DFT results

[r2SCAN ΔSCF] amorphous InGaZnO4 quenched at 3 K/ps, O atom (neighbours Ga at 1.87 Å (which has 4 O), Zn at 2.00 Å (4 O), Zn at 2.13 Å (4 O), In at 2.22 Å (6 O); 2.42 Å from the defect) at interstitial H (charge -1; as H on metal; nearest metals Zn at 1.7 Å, Zn at 1.9 Å, In at 2.2 Å, Ga at 2.7 Å and Ga at 3.1 Å) (remark: not checked against measurements; a learned potential made the glass; usually not the lowest form at this charge; includes a lasting rearrangement of the glass; without the cell's charged background, about 0.2 eV higher per unit of positive charge): core-level O 1s binding-energy shift (relative to its element's mean in the defect-free film) = -0.03 eV
[RPBE ΔSCF on r2SCAN+rVV10 geometries] Ru(0001) (clean surface), O atom (in CO; bonded to C) of reacted RuCpEt(CO)2 (split into C8H10ORu (on Ru) and CO (on Ru)), adsorption density 0.99 nm⁻² (remark: not checked against measurements; other products may be lower): core-level O 1s binding-energy shift (relative to O bonded to C in gaseous RuCpEt(CO)2, after adding the adsorbate-free surface's work function) = -3.53 eV
[PBEsol ΔSCF on r2SCAN geometries] a-HfO2 and a-SiO2 between two TiN(001) electrodes (+1.7 O/nm²), O atom (bonded to 2 Si at 1.66 to 1.68 Å and 1 Ti at 2.41 Å; 2.3 Å into the amorphous SiO2 from the electrode's outer plane) in a stack (remark: atoms' shifts narrowly missed their lab check; one small model of the interface; the shift's zero is unsure by a few tenths of an eV; includes this model's interface dipole): core-level O 1s binding-energy shift (relative to the mean line 3 to 5.5 Å from the metal in the amorphous HfO2) = 1.65 eV, initial-state part of the O 1s shift (relative to the mean line 3 to 5.5 Å from the metal in the amorphous HfO2) = 0.66 eV, final-state (screening) part of the O 1s shift (relative to the mean line 3 to 5.5 Å from the metal in the amorphous HfO2) = 0.99 eV
[HSE06 ΔSCF on r2SCAN geometries] amorphous oxide of In and Ga in the atomic ratio 3:1, O atom (neighbours In at 2.04 Å (which has 6 O), In at 2.06 Å (5 O), In at 2.07 Å (3 O); 3.63 Å from the defect) at an O vacancy (charge 0; the missing O was bonded to 4 In; nearest metals In at 1.8 Å, In at 2.2 Å, In at 2.3 Å, In at 2.4 Å and Ga at 3.6 Å) (remark: not checked against measurements; a learned potential made the glass): core-level O 1s binding-energy shift (relative to its element's mean in the defect-free film) = -0.57 eV
[PBEsol ΔSCF on r2SCAN geometries] zincite (ZnO), Ir_Zn, charge +3, atom: O with 1 Ir at 1.88 Å and 3 Zn at 2.11 to 2.18 Å, 1.9 Å from the defect (remark: such values missed their lab check; less sure, as charge may have moved towards the hole): core-level O 1s binding-energy shift (relative to the perfect crystal) = 2.27 eV
[PBEsol ΔSCF on HSE06 geometries] 4H-SiC(11-20)/SiO2 interface structure, O atom (bonded to 2 Si at 1.62 to 1.63 Å with an angle of 139°; 3.2 Å from the defect's centre; 3.5 Å into the amorphous SiO2 from the interface) at interstitial C (charge -1; spin moment 1 μB; 4.5 Å into the amorphous SiO2 from the interface) in a stack (remark: atoms' shifts narrowly missed their lab check; one small model of the interface; the mean of any spin-split line): core-level O 1s binding-energy shift (relative to the same atom without the defect) = -0.31 eV
[r2SCAN ΔSCF] a-InGaZnO (In:Ga:Zn = 1:1:2), O atom (of a hydroxyl; neighbours Ga at 1.88 Å (which has 4 O), Zn at 1.99 Å (3 O); H at 0.983 Å; 0.98 Å from the defect) at an O vacancy holding two H (charge +2; as one H on metal and a hydroxyl; the missing O was bonded to 2 In and 2 Zn; nearest metals Zn at 1.8 Å, In at 2.1 Å, In at 2.4 Å, Zn at 3.0 Å and Ga at 3.4 Å) (remark: a learned potential made the glass; without the cell's charged background, about 0.2 eV higher per unit of positive charge): core-level O 1s binding-energy shift (relative to its element's mean in the defect-free film) = 1.45 eV
[r2SCAN ΔSCF on r2SCAN+rVV10 geometries] SiO2 (amorphous, Si-CH3 coverage 4.1 nm⁻²), O atom (in OH; bonded to H, and to Si of the surface; donating an H bond to O) of reacted H2O2 (split into OH (on Si) and CH4O (with CH3 from the slab, with no bond to the surface)), adsorption density 0.69 nm⁻² (remark: not checked against measurements; one small patch, and a learned potential made the glass; other products may be lower): core-level O 1s binding-energy shift (relative to O bonded to H and O in gaseous H2O2) = -3.90 eV, initial-state part of the O 1s shift (relative to O bonded to H and O in gaseous H2O2) = -2.43 eV, final-state (screening) part of the O 1s shift (relative to O bonded to H and O in gaseous H2O2) = -1.47 eV
[HSE06 ΔSCF] all-amorphous HfO2-on-Al2O3 stack, O atom (bonded to 3 Hf at 2.03 to 2.12 Å; 2.8 Å from the defect's centre; 5.8 Å into the amorphous HfO2 from the interface) at interstitial H (charge -1; 4.2 Å into the amorphous HfO2 from the interface) in a stack (remark: atoms' shifts narrowly missed their lab check; one small model of the interface; includes a wider rearrangement of the stack): core-level O 1s binding-energy shift (relative to the mean line inside the amorphous HfO2 without the defect) = -0.28 eV
[PBEsol ΔSCF on r2SCAN+rVV10 geometries] β-Si3N4(0001) with 6.0 F and 6.0 NH per nm², O atom (in C4H12HfO4; bonded to C and Hf, and to Si of the surface) of reacted Hf(OMe)4 (turned into C4H12FHfO4 (with F from the slab, on Si)), coverage 0.67 per nm² (remark: not checked against measurements; other products may be lower): core-level O 1s binding-energy shift (relative to O bonded to C and Hf in gaseous Hf(OMe)4) = 1.25 eV
[HSE06 ΔSCF on r2SCAN geometries] hafnon (HfSiO4), H_i, charge -1, atom: O with 1 Si at 1.72 Å and 2 Hf at 2.12 to 2.25 Å, 3.3 Å from the defect (remark: such values missed their lab check): core-level O 1s binding-energy shift (relative to the perfect crystal) = -0.96 eV
[PBEsol ΔSCF on r2SCAN geometries] rutile SnO2, Sb_Sn, charge +1, atom: O with 1 Sb at 2.00 Å and 2 Sn at 2.11 Å, 2.0 Å from the defect (remark: such values missed their lab check): core-level O 1s binding-energy shift (relative to the perfect crystal) = 0.71 eV
[r2SCAN ΔSCF on r2SCAN+rVV10 geometries] bare Mo(110), O atom (in CH3O; bonded to C, and to 3 Mo of the surface) of reacted Si(nPr)(OMe)3 (split into C5H13O2Si (on Mo) and CH3O (on Mo)), coverage 0.65 per nm² (remark: not checked against measurements; other products may be lower): core-level O 1s binding-energy shift (relative to O bonded to C and Si in gaseous Si(nPr)(OMe)3, after adding the adsorbate-free surface's work function) = -1.06 eV, initial-state part of the O 1s shift (relative to O bonded to C and Si in gaseous Si(nPr)(OMe)3, after adding the adsorbate-free surface's work function) = 2.48 eV, final-state (screening) part of the O 1s shift (relative to O bonded to C and Si in gaseous Si(nPr)(OMe)3, after adding the adsorbate-free surface's work function) = -3.54 eV
[LAK ΔSCF on r2SCAN geometries] TiN(001)/monoclinic HfO2(010)/TiN(001) capacitor with excess oxygen (7.5 atoms/nm²), O atom (bonded to 3 Hf at 2.04 to 2.11 Å; 2.5 Å from the defect's centre; 4.0 Å into the monoclinic HfO2(010) from the electrode's outer plane) at F on O's site (1.6 Å into the monoclinic HfO2(010) from the electrode's outer plane) in a stack (remark: atoms' shifts narrowly missed their lab check; one small model of the interface; the shift's zero is unsure by a few tenths of an eV): core-level O 1s binding-energy shift (relative to the mean line 3 to 5.5 Å from the metal in the monoclinic HfO2(010) without the defect) = 0.09 eV
[HSE06 ΔSCF on r2SCAN+rVV10 geometries] bare GaAs(110) surface, O atom (bonded to C, and to Ga of the surface; accepting an H bond from O) of intact adsorbed acetylacetone (enol), adsorption density 0.74 nm⁻² (remark: not checked against measurements; less sure, as electrons probably drifted into a level that the hole pulls down): core-level O 1s binding-energy shift (relative to O bonded to C in gaseous Hacac) = 0.28 eV
[RPBE ΔSCF on r2SCAN+rVV10 geometries] Cu(100) (clean surface), O atom (in ClMoO2; bonded to Mo, and to Cu of the surface) of reacted MoO2Cl2 (split into ClMoO2 (on Cu) and Cl (on Cu)), adsorption density 0.99 nm⁻² (remark: not checked against measurements; other products may be lower): core-level O 1s binding-energy shift (relative to O bonded to Mo in gaseous MoO2Cl2, after adding the adsorbate-free surface's work function) = -3.62 eV